Q: What does PBE0-D3(BJ)//ωB97X-D3(BJ) give for gas-phase silyl group transfer between RhH(CO)4 and Si2H6 producing Rh(SiH3)(CO)4 and SiH4 (remark: not checked against measurements)?
A: The enthalpy of the singlet transition state relative to the separated reactants at 298 K is 184.0 kJ/mol.

Q: What does PBE0-D3(BJ) give for the gas-phase reaction Be(OEt)2 → BeH(OEt) + MeCHO (remark: not checked against measurements; the saddle lies below the separated products)?
A: The ΔH^‡(298 K), single step is 183.6 kJ/mol and the single-step entropy of the transition state relative to the reactants at 298 K and 1 bar is -8 J/(mol K).